DFT results

Ni5RuMoTa [Pmm2] by DFT (r2SCAN) → density 11.33 g/cm³, mean distance to the nearest neighbour 2.542 Å, lattice constant a 3.632 Å, lattice constant b 3.736 Å, lattice constant c 7.251 Å, mean distance from the Ni site to its 12 nearest neighbours 2.589 Å
Mg3ZnSe3Te [Pmm2], on the lattice of Cd3ZnSe3Te by MN12-SX → calculated smallest direct gap 2.422 eV
Sb2STe2 [Cm] by DFT (LDA) (remark: doubtful: it includes the strain energy of another functional's geometry) → formation energy -0.11 eV/atom
ZrGdSb [I4/mmm], at 4 GPa by LDA (VWN) → density of states within about 0.2 eV of the Fermi level 0.982 states/eV per atom, spin polarisation near the Fermi level -28.69 %, largest spin moment on one atom 7.069 μB
GaAl3Au2V2 [Fmmm] by DFT (PBEsol) → volume 14.7 Å³/atom
PtBi2 (platinum dibismuthide) [C2/m] by DFT (r2SCAN) → density of states within about 0.2 eV of the Fermi level 0.386 states/eV per atom, shear modulus (Hill average) 10.33 GPa, Young's modulus (Hill average) 28.00 GPa, Poisson's ratio (Hill average) 0.356, longitudinal speed of sound in a polycrystal 1.887 km/s, transverse speed of sound in a polycrystal 0.893 km/s
TlNbHf2 [Cmcm] by DFT (PBEsol) → density of states within about 0.2 eV of the Fermi level 0.892 states/eV per atom, shear modulus (Hill average) 46.82 GPa, Young's modulus (Hill average) 124.9 GPa, Poisson's ratio (Hill average) 0.334, longitudinal speed of sound in a polycrystal 3.739 km/s, transverse speed of sound in a polycrystal 1.868 km/s
Zn7Ta [Fm-3m], uniaxially strained by +3% along [111] by optB88-vdW → density of states within about 0.2 eV of the Fermi level 0.306 states/eV per atom